Calculations on Li2CePuCl8 (P2/m) with r²SCAN+U shifted to the HSE06 gap yield an absorption threshold for vertical transitions at α = 1 μm⁻¹ of 5.27 eV, a computed onset energy in excess of the band gap E_g of 1.64 eV, an absorption threshold for vertical transitions at α = 10 μm⁻¹ of 5.44 eV, an absorption coefficient at 589 nm from direct transitions of 0.00 per μm and an ideal solar cell efficiency for a 0.5 μm thick absorber with direct absorption only of 0.0 %.
Calculations on FrK2I3 (P-3m1) with r²SCAN+rVV10 shifted to the HSE06 gap yield an absorption threshold for vertical transitions at α = 1 μm⁻¹ of 4.72 eV, a computed onset energy in excess of the band gap E_g of 0.04 eV, an absorption threshold for vertical transitions at α = 10 μm⁻¹ of 5.55 eV, an absorption coefficient at 589 nm from direct transitions of 0.00 per μm and an ideal solar cell efficiency for a 0.5 μm thick absorber with direct absorption only of 0.0 %.
Calculations on K2CoP4O12 (Cc) with r²SCAN+U shifted to the HSE06 gap yield an absorption threshold for vertical transitions at α = 1 μm⁻¹ of 6.24 eV, a computed onset energy in excess of the band gap E_g of 1.24 eV, an absorption threshold for vertical transitions at α = 10 μm⁻¹ of 7.83 eV, an absorption coefficient at 589 nm from direct transitions of 0.00 per μm and an ideal solar cell efficiency for a 0.5 μm thick absorber with direct absorption only of 0.0 %.
With r²SCAN shifted to the HSE06 gap, we obtain for K2Cd2(SO4)3 (P2_12_12_1) an absorption threshold for vertical transitions at α = 1 μm⁻¹ of 6.69 eV, a computed onset energy in excess of the band gap E_g of 0.78 eV, an absorption threshold for vertical transitions at α = 10 μm⁻¹ of 7.54 eV, an absorption coefficient at 589 nm from direct transitions of 0.00 per μm and an ideal solar cell efficiency for a 0.5 μm thick absorber with direct absorption only of 0.0 %.
Calculations on cadmium sulphite (CdSO3) (R-3) with r²SCAN shifted to the HSE06 gap yield an absorption threshold for vertical transitions at α = 1 μm⁻¹ of 4.93 eV, a computed onset energy in excess of the band gap E_g of 0.23 eV, an absorption threshold for vertical transitions at α = 10 μm⁻¹ of 5.67 eV, an absorption coefficient at 589 nm from direct transitions of 0.00 per μm and an ideal solar cell efficiency for a 0.5 μm thick absorber with direct absorption only of 0.0 %.
With r²SCAN+U shifted to the HSE06 gap, we obtain for nickel(II) molybdate (NiMoO4) (P2_1/c) an absorption threshold for vertical transitions at α = 1 μm⁻¹ of 4.54 eV, a computed onset energy in excess of the band gap E_g of 0.07 eV, an absorption threshold for vertical transitions at α = 10 μm⁻¹ of 4.71 eV, an absorption coefficient at 589 nm from direct transitions of 0.00 per μm and an ideal solar cell efficiency for a 0.5 μm thick absorber with direct absorption only of 0.0 %.
Calculations on C6H4BO2Br (C2/c) with r²SCAN+rVV10 shifted to the HSE06 gap yield an absorption threshold for vertical transitions at α = 1 μm⁻¹ of 4.76 eV, a computed onset energy in excess of the band gap E_g of 0.22 eV, an absorption threshold for vertical transitions at α = 10 μm⁻¹ of 4.96 eV, an absorption coefficient at 589 nm from direct transitions of 0.00 per μm and an ideal solar cell efficiency for a 0.5 μm thick absorber with direct absorption only of 0.0 %.
With r²SCAN+U shifted to the HSE06 gap, we obtain for Ba2NiF6 (I4/mmm) an absorption threshold for vertical transitions at α = 1 μm⁻¹ of 6.26 eV, a computed onset energy in excess of the band gap E_g of 0.04 eV, an absorption threshold for vertical transitions at α = 10 μm⁻¹ of 6.31 eV, an absorption coefficient at 589 nm from direct transitions of 0.00 per μm and an ideal solar cell efficiency for a 0.5 μm thick absorber with direct absorption only of 0.0 %.
Calculations on Zn2ScAsO6 (C2/c) with r²SCAN shifted to the HSE06 gap yield an absorption threshold for vertical transitions at α = 1 μm⁻¹ of 4.24 eV, a computed onset energy in excess of the band gap E_g of 0.06 eV, an absorption threshold for vertical transitions at α = 10 μm⁻¹ of 4.98 eV, an absorption coefficient at 589 nm from direct transitions of 0.00 per μm and an ideal solar cell efficiency for a 0.5 μm thick absorber with direct absorption only of 0.0 %.
With r²SCAN+rVV10 shifted to the HSE06 gap, we obtain for N2S3O (Cc) an absorption threshold for vertical transitions at α = 1 μm⁻¹ of 3.15 eV, a computed onset energy in excess of the band gap E_g of 0.10 eV, an absorption threshold for vertical transitions at α = 10 μm⁻¹ of 3.16 eV, an absorption coefficient at 589 nm from direct transitions of 0.00 per μm and an ideal solar cell efficiency for a 0.5 μm thick absorber with direct absorption only of 3.0 %.
With r²SCAN+U shifted to the HSE06 gap, we obtain for Cs2LiFe3F12 (R-3m) an absorption threshold for vertical transitions at α = 1 μm⁻¹ of 4.75 eV, a computed onset energy in excess of the band gap E_g of 0.50 eV, an absorption threshold for vertical transitions at α = 10 μm⁻¹ of 5.74 eV, an absorption coefficient at 589 nm from direct transitions of 0.00 per μm and an ideal solar cell efficiency for a 0.5 μm thick absorber with direct absorption only of 0.0 %.
Calculations on manganese(IV) fluoride (MnF4) (I4_1/a) with r²SCAN+U shifted to the HSE06 gap yield an absorption threshold for vertical transitions at α = 1 μm⁻¹ of 4.27 eV, a computed onset energy in excess of the band gap E_g of 0.09 eV, an absorption threshold for vertical transitions at α = 10 μm⁻¹ of 5.55 eV, an absorption coefficient at 589 nm from direct transitions of 0.00 per μm and an ideal solar cell efficiency for a 0.5 μm thick absorber with direct absorption only of 0.0 %.
Calculations on SrY2PdO6 (P2_1/c) with r²SCAN shifted to the HSE06 gap yield an absorption threshold for vertical transitions at α = 1 μm⁻¹ of 3.57 eV, a computed onset energy in excess of the band gap E_g of 0.16 eV, an absorption threshold for vertical transitions at α = 10 μm⁻¹ of 3.76 eV, an absorption coefficient at 589 nm from direct transitions of 0.00 per μm and an ideal solar cell efficiency for a 0.5 μm thick absorber with direct absorption only of 0.9 %.
Calculations on calcium metavanadate (CaV2O6) (C2/m) with r²SCAN shifted to the HSE06 gap yield an absorption threshold for vertical transitions at α = 1 μm⁻¹ of 4.54 eV, a computed onset energy in excess of the band gap E_g of 0.03 eV, an absorption threshold for vertical transitions at α = 10 μm⁻¹ of 4.72 eV, an absorption coefficient at 589 nm from direct transitions of 0.00 per μm and an ideal solar cell efficiency for a 0.5 μm thick absorber with direct absorption only of 0.0 %.
Calculations on Na2CaPd2O6 (C2/m) with r²SCAN shifted to the HSE06 gap yield an absorption threshold for vertical transitions at α = 1 μm⁻¹ of 2.86 eV, a computed onset energy in excess of the band gap E_g of 0.24 eV, an absorption threshold for vertical transitions at α = 10 μm⁻¹ of 3.01 eV, an absorption coefficient at 589 nm from direct transitions of 0.00 per μm and an ideal solar cell efficiency for a 0.5 μm thick absorber with direct absorption only of 5.7 %.
With r²SCAN+U shifted to the HSE06 gap, we obtain for CoAl3O6 (R3) an absorption threshold for vertical transitions at α = 1 μm⁻¹ of 4.82 eV, a computed onset energy in excess of the band gap E_g of 0.06 eV, an absorption threshold for vertical transitions at α = 10 μm⁻¹ of 4.98 eV, an absorption coefficient at 589 nm from direct transitions of 0.00 per μm and an ideal solar cell efficiency for a 0.5 μm thick absorber with direct absorption only of 0.0 %.